Simulation summary

Crystal, Case, Functional, Remark, Transition level below conduction band (+1/-1) [eV]
fluorine substituting for oxygen in amorphous InGaZnO4, "at an O site originally bonded to Ga at 1.81 Å, Zn at 2.00 Å, In at 2.10 Å", DFT-HSE06, a learned potential made the glass; not checked against measurements; one site in one model; includes a lasting rearrangement of the glass, -0.82